DFT results

| compound | symmetry | system | functional | remark | result |
|---|---|---|---|---|---|
| Li1 Te2 Yb1 | R$\bar{3}$m | - | BEEF-vdW | - | volume 28 Å³ per atom |
| Al1 Cu1 Pt2 | P2/m | -2% uniaxial strain along [001] | r²SCAN | - | volume 14 Å³ per atom |
| Au6 In2 Sb1 Sn1 | P$\bar{6}$m2 | - | GGA-PBEsol | - | E$_{f}$ 0.0 eV per atom |
| C1 Cd3 N2 Ti9 | P$\bar{3}$m1 | - | r²SCAN | - | cell length a 5.921 Å; length of lattice vector c 7.243 Å; density 6.103 g/cm³; average nearest-neighbor distance ⟨d$_{NN}$⟩ 2.263 Å |
| HfZr3Ti3In | P3m1 | - | GGA-PBEsol | - | E$_{f}$ 0.0 eV per atom |
| sodium trichloride | R$\bar{3}$m | +1% uniaxial strain along [1-100] | MS1 | doubtful: the cells may differ in a second way, such as a distortion that only some of them made, so their differences needn't come from the stated change | CBM effective mass 0.74 m₀ |
| Au2 Cd2 Sc1 Y1 | P4/mmm | - | M06-SX | - | calculated energy band gap 0.0 eV |
| ordered Hg$_{0.5}$Zn$_{0.5}$SiO$_{3}$ | P3m1 | - | HSE | - | onset of the high-absorption region (α ≥ 10/μm) 3.763 eV; reflectivity R(λ = 589 nm) 12.70 %; refractive index at 589 nm 2.094; 589 nm extinction coefficient 0.145; refractive index at 193 nm 2.132; 193 nm extinction coefficient 0.536 |